Crystal  Space group  Method  Remark  Electron effective mass [m_0]
InGaAl2As2Sb2  P2  DFT (LDA)  doubtful: the gap is so narrow that the bands may be inverted  0.13